Simulation summary

compound	case	functional	remark	result
the reaction CoCp2* → Co(Cp)* + (Cp)* on Co/Si-terminated CoSi(100) precovered with 14.1 Si per nm²	1.56 nm² cell	r²SCAN+rVV10//rev-vdW-DF2	the same calculation in rev-vdW-DF2 missed its lab check on clean surfaces' barriers; the energy of spin polarization is rev-vdW-DF2's; the clean surface's value is doubtful; DFT didn't follow the whole path; the slab's lower magnetic state isn't used; may be off by tenths of an eV, from the treatment of spin; it binds differently on the clean surface	TS energy shift, covered minus clean surface, gas-referenced 0.42 eV
Sn₁ on H-passivated diamond(111) (one H per top C atom)	-	r²SCAN+rVV10	this method missed its lab check on barriers; the search for paths was incomplete	hopping barrier along the easiest diffusion direction 0.030 eV
clean monoclinic ZrO2(-111) slab	O atom (in C3H9OSi; bonded to Si, and to Zr of the surface) of reacted SiMe3(OH) (split into C3H9OSi (on Zr) and H (on O)), surface coverage 0.75 nm⁻²	HSE06 ΔSCF on r²SCAN+rVV10 geometries	not checked against measurements; other products may be lower	core-level O 1s binding-energy shift (relative to O bonded to H and Si in gaseous SiMe3(OH)) -3.00 eV
formation of NH* and OH* from NH2* and O* on the silicon-terminated HfSi(210) surface (indexed with b < c < a)	-	optB88-vdW//rev-vdW-DF2	not checked against measurements	ΔrE for separately adsorbed species 0.23 eV